Computed values

Task: estimate the r²SCAN result for the (001) surface of Mn3Pd5CuPb [C2/m] (remark: on (001), S next to Cu, H to Cu and Pd).
Answer: r2SCAN E_act for surface dissociation of H₂S (gas-phase initial state) 0.26 eV, kinetic barrier to dissociation of surface-bound H₂S with the r2SCAN meta-GGA 0.43 eV and ETS for H₂S dissociation in r2SCAN 0.26 eV

Task: estimate the r²SCAN result for the (001) surface plane of tetragonal Pt₅GaAs [P4/mmm, No. 123] (remark: on (001), with the saddle 0.38 eV below the gas).
Answer: r2SCAN E_act for surface dissociation of H₂S (gas-phase initial state) 0.00 eV